CCSD(T)//ωB97X-D3(BJ) predicts that the electron-induced fragmentation of gas-phase BeBr into Br⁺, a neutral beryllium atom and 2 outgoing electrons (remark: not checked against measurements) has a thermodynamic energy threshold E_thr at 0 K of 14.74 eV.
r²SCAN-D4//ωB97X-D3(BJ) predicts that the gas-phase dissociative electron attachment e⁻ + SnMe2I → SnMe2 + I⁻ (remark: not checked against measurements) has a thermodynamic energy threshold E_thr at 0 K of -0.98 eV.
B2GP-PLYP-D3(BJ)//ωB97X-D3(BJ) predicts that the gas-phase DEA channel C2H5Br + e⁻ → CH2BrCH2⁻ (as loosely bound fragments) + H (parent molecule: bromoethane) (remark: not checked against measurements) has a thermodynamic energy threshold E_thr at 0 K of 0.99 eV.
PBE0-D3(BJ)//ωB97X-D3(BJ) predicts that the gas-phase reaction e + RuO2F → RuOF + O⁺ + 2e (remark: not checked against measurements; a ground state's spin is unsure) has a thermodynamic energy threshold E_thr at 0 K of 18.44 eV.